Calculated properties

PbAgSeF in P4/nmm / TM / volume 19.6 Å³ per atom